With BEEF-vdW, we obtain for a (11-20)-oriented surface of InGa4AsSb4 (R3m) (8.6 Å thick) (remark: doubtful: it includes the strain energy of another functional's geometry) a surface energy of 0.40 J/m². With optB88-vdW, we obtain for a neutral Sn-on-Rh antisite (site 3 of 3) in La2Rh4CuSn3 (P-4m2) (30-atom cell) a density of states within about 0.4 eV of the Fermi level of 0.560 states/eV per atom. With r2SCAN+SOC, we obtain for the neutral Mo self-interstitial (Mo(i)) in Ti7MoCN3 (Cm) (36-site supercell) a density of states within about 0.4 eV of the Fermi level of 0.507 states/eV per atom. With DFT-PBEsol, we obtain for a neutral N interstitial in Hf3Zr2CN4 (C2/m) (30-atom cell, from the pure elements) a defect formation energy of 2.81 eV. With SG4, we obtain for Sr3TaN3 (Cmcm) a computed band gap of 0.85 eV. Calculations on a neutral Y vacancy (site 3 of 3) in Y4S3O4 (Amm2) (33-atom cell, from the pure elements) with DFT-r2SCAN yield a defect formation energy of 11.92 eV. With r2SCAN-L, we obtain for Hf substituting for Co in Co3Si (P63/mmc) (1 in 18) a density of states within about 0.4 eV of the Fermi level of 1.185 states/eV per atom. With DFT-r2SCAN, we obtain for Hf2Ni2Ga (P4/mbm) a density of states within about 0.2 eV of the Fermi level of 0.595 states/eV per atom. Calculations on Y3GaSe4S2 (P1) with Hartree-Fock (remark: doubtful: it includes the strain energy of another functional's geometry) yield an energy of mixing from Y3GaS6 and Y3GaSe6 in the Cmc21 structure of 7.089 meV/atom. With DFT-r2SCAN, we obtain for a Zn substitutional on Cu (Zn(Cu)) in ScCu4In (F-43m) (1 of 16 replaced) a substitution energy of 0.18 eV. With DFT-PBEsol, we obtain for Pd7Ag6 (R-3m) a volume of 16.2 Å³ per atom. Calculations on MgCu2SiS2Te2 (Fmm2) with DFT-r2SCAN yield an energy of formation of -0.54 eV per atom.